a-InGaZnO (In:Ga:Zn = 1:4:1), Ga atom (neighbours O at 1.84, 1.86 and 1.94 Å; H at 1.58 Å; nearest metal Ga at 3.09 Å; 1.58 Å from the defect) at an O vacancy holding one H (charge +1; as H on metal; the missing O was bonded to 2 Ga and 1 Zn; nearest metals Ga at 1.7 Å, Ga at 2.2 Å, Zn at 2.7 Å, Ga at 2.9 Å and Ga at 3.5 Å)
functional: r2SCAN ΔSCF
remark: not checked against measurements; a learned potential made the glass; without the cell's charged background, about 0.2 eV higher per unit of positive charge
core-level Ga 2p binding-energy shift (relative to its element's mean in the defect-free film): 0.14 eV

α-quartz germanium(IV) oxide (P3121), Y on the Ge site, charge -1
functional: r2SCAN meta-GGA
Bader charge of O (mean over 2 atoms 3.7 Å from the defect's centre): -1.26 e
Bader charge of O (one atom 4.0 Å from the defect's centre): -1.27 e

reactant complex of the gas-phase protolysis Pt(CH3)2Cp(OH) + H2O → Pt(CH3)Cp(OH)2 + CH4, singlet
functional: ωB97X-D3(BJ)
entropy at 298 K and 1 bar relative to the separated reactants: -141.5 J/(mol K)
total Hirshfeld charge on the first reactant's atoms: 0.10 e

β-gallium sesquioxide, defect pair of Ge on the Ga site and N on the O site, charge +1, spin 1/2, on the Ga site with 4 O at a mean 1.84 Å and the O site with 3 Ga at a mean 1.87 Å, about C1 symmetry, nucleus: Ga with 4 O at 1.82 to 1.87 Å, 3.39 Å from the atom with the most spin
functional: DD-PBE0 on HSE06 geometries
quadrupole coupling eQVzz/h of ⁶⁹Ga: -16.7 MHz
net spin on the atom (in its Voronoi cell): -0.001 electrons

one Ca atom on free-standing monolayer InSe with one Se vacancy in the upper face
functional: rev-vdW-DF2 on r2SCAN+rVV10 geometries
remark: the same calculation in r2SCAN+rVV10 missed its lab check; a lower state that displaces an atom of the sheet isn't counted
binding energy (at its deepest site, against the free atom, positive if bound): 2.97 eV
energy relative to an adatom on the pristine sheet (at its deepest site): -1.33 eV

α-cristobalite SiO2(101) with a surface F concentration of 4.9 × 10¹⁴ atoms/cm², etch step (*O)3SiF + ClF3(g) → (*O)2SiF2 + *OClF2 (ClF3 breaking the Si-O back bond), 1.63 nm² cell
functional: RPBE//r2SCAN+rVV10
remark: not checked against measurements
reaction energy (from the separated reactants to the product, at the best site found): 0.95 eV

β-trisilicon tetranitride, Pd on the Si site, charge 0, spin 1, about C1 symmetry
functional: r2SCAN on HSE06 geometries
remark: the ground state is unsure
net spin on all the N atoms: 1.11 electrons
net spin on all the Pd atoms: 0.82 electrons
net spin on all the Si atoms: 0.07 electrons

alpha-aluminum(III) oxide, Ir interstitial, charge 0, spin 1/2, about C1 symmetry, nucleus: Al with 5 O at 1.80 to 2.02 Å, 2.4 Å from the atom with the most spin
functional: r2SCAN on HSE06 geometries
remark: this charge is never the stable one; the isotropic part lacks core polarization
isotropic ²⁷Al hyperfine coupling a: -22.2 MHz
axial ²⁷Al hyperfine coupling b (A∥ = a + 2b): -0.58 MHz

otherwise H-covered InN(0001), reaction B(C2H5)3(g) + NH2* → NH(B(C2H5)2)* + C2H6(g) (exchange with a surface group; the two bonds swap partners) at a surface In atom, H on three top atoms in four, a neighbouring In bears H, 1.30 nm² cell
functional: r2SCAN+rVV10
remark: the surface rearranged as it relaxed
length of the new B-N bond in the product: 1.41 Å

amorphous In-Ga mixed oxide with a molar In-to-Ga ratio of 1:5, Ga atom (with a share of the trapped electrons; neighbours O at 1.88, 1.89 and 1.96 Å; nearest metal Ga at 2.41 Å; 2.7 Å from the defect) at interstitial H (charge -1; as a hydroxyl; nearest metals Ga at 2.3 Å, Ga at 2.5 Å, Ga at 2.6 Å, Ga at 2.7 Å and Ga at 2.7 Å)
functional: r2SCAN meta-GGA
remark: such values missed their lab check; a learned potential made the glass; metals trap two of the electrons, and in HSE06 such forms are almost never as stable as charge +1; includes a lasting rearrangement of the glass
quadrupole coupling C_Q of ⁷¹Ga: -30.6 MHz
field-gradient asymmetry η: 0.26

amorphous Ga-Zn mixed oxide with a molar Ga-to-Zn ratio of 1:2, Zn atom (bonded to 4 O; 2.54 Å from the defect) at interstitial H (charge +1; as a hydroxyl; nearest metals Ga at 2.4 Å, Zn at 2.5 Å, Zn at 2.5 Å, Zn at 2.7 Å and Zn at 2.7 Å)
functional: HSE06 on r2SCAN geometries
remark: such values missed their lab check; a learned potential made the glass; includes a lasting rearrangement of the glass
quadrupole coupling C_Q of ⁶⁷Zn: 30.5 MHz

free-standing β-Ga2O3 (100) slab (C2/m phase) with 6 cation layers, indexed on a 12.2 × 3.0 × 5.8 Å cell, 2×1 cell, bare, doped with 2 Mg for Ga and 1 O vacancy per 35 Å² cell, dopants in the second cation layer
functional: PBEsol on r2SCAN+rVV10 geometries
remark: not checked against measurements
solution energy (taking up rock-salt MgO and giving off β-Ga2O3): 0.784 eV per Mg
change on doping in the vacuum-level step (face near the dopants minus far face): -0.42 eV

bare Ru(0001), band of the antisymmetric C-H stretch of CH3 bonded to Si (2 modes per cell) at the reacting site before the step SiMe3* → SiMe2* + Me* (earlier: SiMe3(NMe2) dissociates at its bond to NMe2), 1.0 nm² cell
functional: r2SCAN+rVV10
mean length of the stretching bonds: 1.094 Å
Cartesian force constant between the bond's two atoms (along the bond): 30.2 eV/Å²

product complex of the gas-phase abstraction Ru(CH2CHCH2)2(cod) + CH3 → Ru(cyclo[CH2CH2CHCHCH2CHCHCH])(CH2CHCH2)2 + CH4, doublet; cod: 1,5-cyclooctadiene
functional: ωB97M-V//ωB97X-D3(BJ)
remark: not checked against measurements
enthalpy at 298 K relative to the separated reactants: -60.1 kJ/mol

thermal ALD of CoSi2 on Co/Si-terminated CoSi2(110) from Co(acac)3, then SiH3Cl, doses: 10 Pa for 2 s then 100 Pa for 10 s, with 5 s purges, acac: acetylacetonate
functional: a mean-field microkinetic model on RPBE//rev-vdW-DF2 (worse than guessing on published processes)
remark: this model missed its lab check; the model has no sink for the precursor's carbon, so any that stays limits growth; saturation is unsure, as dense layers rebuild the surface; no growth of CoSi2; that may be false, as this functional puts deposition too far uphill
net Co growth per cycle (200 °C): 0.00 atoms/nm²
net Si growth per cycle (200 °C): 0.00 atoms/nm²
net Co growth per cycle (300 °C): 0.00 atoms/nm²
net Si growth per cycle (300 °C): 0.00 atoms/nm²
net Co growth per cycle (400 °C): 0.00 atoms/nm²
net Si growth per cycle (400 °C): 0.00 atoms/nm²

Au (Fm-3m), interstitial H at the coherent twin boundary on (111)
functional: r2SCAN (VASP)
remark: not checked against measurements
segregation energy (on the lowest site in the fault, negative if bound): -0.030 eV

CHC(CF3)O adsorbed on Ir(100)
functional: rev-vdW-DF2
remark: this method missed its lab check
formation energy (against CH4(g), H2O(g), HF(g) and H2(g)): 4.05 eV

free-standing (001) slab of antipolar orthorhombic (Pbca) Hf0.5Zr0.5O2 with 6 cation layers, indexed on a 10.0 × 5.2 × 5.1 Å cell, Hf and Zr in alternate planes, at +3% biaxial strain, bare
functional: r2SCAN+rVV10
remark: not checked against measurements; it may have no barrier to the lower form; only metastable
surface energy (mean of both faces, relative to the equally strained crystal): 1.9 J/m2
energy relative to the bulk monoclinic (P21/c) phase without strain: 674.1 meV per cation
energy above the lowest structure found for this film: 64 meV per cation
magnitude of the difference between its faces' vacuum levels: 0.16 eV

O vacancy decorated with NH near the interface of amorphous SiO2 on amorphous InGaZnO4, 2.2 Å into the amorphous InGaZnO4 from interface 1
functional: r2SCAN meta-GGA
remark: one site in one model; a lower structure may be missing; includes a wider rearrangement of the stack; not checked against measurements
binding energy (positive if bound) relative to a free NH radical (charge +2 before and after): 2.43 eV

baddeleyite-type hafnium(IV) oxide, Ag on the Hf site, charge +2, spin 1/2, about C1 symmetry
functional: DD-PBE0 on HSE06 geometries
net spin on all the Ag atoms: 0.00 electrons
net spin on all the Hf atoms: -0.03 electrons
net spin on all the O atoms: 1.03 electrons

AlN with dual cation substitution by Be (25%) and Ti (25%) in the layered-hexagonal (h-BN-type) phase, layers held planar, stress-free, one quasi-random Al24Be12Ti12N48 cell
functional: DFT-LDA
remark: not checked against measurements
lattice constant a: 3.227 Å
lattice constant c: 4.171 Å

gaseous NbCl5(SMe2), name: pentachloro(dimethyl sulfide)niobium
functional: binary-encounter-Bethe (BEB) theory on G0W0 levels//ωB97X-D3(BJ)
remark: not checked against measurements
peak total electron-impact ionization cross section: 32.4 Å²
electron energy at the peak of the ionization cross section: 68 eV

the reaction CuCl* + Al* → AlCl* + Cu* on Al/Cu-terminated η2-CuAl(001) (axes b < c < a)
functional: rev-vdW-DF2
remark: the saddle is only one stage's, and another may be higher; DFT didn't follow the whole path
Cu-Cl distance in the transition state (breaking bond): 2.18 Å
Cl-Al distance in the transition state (forming bond): 3.09 Å
magnitude of the transition state's imaginary frequency (rigid slab): 59 cm-1
net Bader charge on the adsorbate in the transition state: -0.53 e
zero-point correction to the forward barrier: -0.02 eV

amorphous Ga-Zn mixed oxide with a molar Ga-to-Zn ratio of 1:5, Zn atom (neighbours O at 1.92, 2.05 and 2.12 Å; H at 1.63 Å; nearest metal Zn at 2.95 Å; 1.63 Å from the defect) at an O vacancy holding one H (charge +1; as H on metal; the missing O was bonded to 4 Zn; nearest metals Zn at 1.8 Å, Zn at 1.9 Å, Zn at 2.6 Å, Zn at 2.7 Å and Zn at 3.1 Å)
functional: LAK on r2SCAN geometries
remark: such values missed their lab check; a learned potential made the glass
quadrupole coupling C_Q of ⁶⁷Zn: 22.8 MHz
field-gradient asymmetry η: 0.75

OsAl (Pm-3m), Ar bound to the Al vacancy, Ar next to 7 Al and 4 Os, one Os atom moved from its own site to a site of Al
functional: RPBE on rescaled r2SCAN geometries
remark: not checked against measurements; the small cell strains the interstitial, raising its energy; the lone vacancy reconstructs, with one Os atom moved from its own site to a site of Al
binding energy of interstitial Ar to the vacancy (positive if they attract, without zero-point energy): 5.95 eV
binding energy of interstitial Ar to the vacancy (positive if they attract, with zero-point energy from r2SCAN): 5.96 eV

Si(111), with one H on each top Si atom, after adsorbing 5.2 HF per nm², 1.15 nm² cell
functional: rev-vdW-DF2//r2SCAN+rVV10
remark: a rebuilt layer, which a real surface needn't reach; r2SCAN+rVV10 missed its lab check on level shifts
shift of the vacuum level from the unmodified surface (against the potential deep in the slab): 0.91 eV

gas-phase reaction Ga(CH3)2I + HI → Ga(CH3)I2 + CH4
functional: transition-state theory with Eckart tunneling on r2SCAN-D4//ωB97X-D3(BJ)
remark: the same calculation in ωB97M-V missed its lab check on rates
log10 of the rate constant in cm³ molecule⁻¹ s⁻¹ (100 °C, high-pressure limit): -16.1
log10 of the rate constant in cm³ molecule⁻¹ s⁻¹ (200 °C, high-pressure limit): -15.5
log10 of the rate constant in cm³ molecule⁻¹ s⁻¹ (300 °C, high-pressure limit): -15.0
log10 of the rate constant in cm³ molecule⁻¹ s⁻¹ (400 °C, high-pressure limit): -14.7

the intermediate in the aqueous oxidation of the Si-Si bond of Si(OH)3-Si(OH)3 (a cluster model of silicon) by HO2⁻, 3 further explicit waters, etchant at 1 mol/L, multistep oxidation; at this point: with the bond whole
functional: B3LYP-D4/C-PCM
Si-Si distance (bond to the leaving group): 2.378 Å

HfSiO4 (I41/amd), F on O's site next to P on Si's site, charge +1, spin 1/2, about Cs symmetry, nucleus: F with 2 Hf at 2.08 to 2.22 Å and 1 O at 2.38 Å, part of the defect, 2.62 Å from the atom with the most spin
functional: HSE06 hybrid DFT
remark: this charge is never the stable one
net spin on the atom (in its Voronoi cell): 0.000 electrons

hexagonal boron nitride, defect pair of Al on the B site and a B-on-N antisite, at the measured lattice, charge +1, spin 1/2, about Cs symmetry, nucleus: N with 3 B at 1.40 to 1.46 Å, 2.71 Å from the atom with the most spin, mean of 2 alike
functional: HSE06 hybrid DFT
net p spin on the atom (in its PAW sphere): 0.028 electrons

amorphous porous organosilicate (SiCOH) with a 2:3 molar ratio of methyl groups to silicon (Si27C18O45H54 structural model), reaction Si-CH3 + H2S → Si-SH + CH4 of one molecule with one Si-CH3 bond, at one 1.84 Å bond picked as typical, with the attacked Si bonded to O at 1.62, O at 1.62, O at 1.64 and C at 1.84 Å, and the leaving C to H at 1.09, H at 1.09, H at 1.09 and Si at 1.84 Å at angles of 111°, 111° and 111° to the bond
functional: PBE0-D3(BJ) on r2SCAN+rVV10 geometries
remark: barely checked against measurements; the glass is a bond-switching model; probably about 0.2 eV too low, to judge by coupled cluster on molecules
transition-state energy (relative to the free gas and the empty glass): 2.29 eV
activation barrier (from the molecule's lowest state beside the bond): 2.65 eV

amorphous HfO2/monolayer WSe2 stack, Se atom (bonded to 3 W at 2.49 to 2.52 Å; 3.0 Å from the defect's centre; 1.7 Å into the monolayer WSe2 from the interface) at an O dangling bond (backed by two Hf) with Cl in place of the O (charge 0; 0.9 Å into the amorphous HfO2 from the interface) in a stack
functional: HSE06 ΔSCF on HSE06+D3(BJ) geometries
remark: atoms' shifts narrowly missed their lab check; one small model of the interface
core-level Se 3d binding-energy shift (relative to the same atom without the defect): -0.18 eV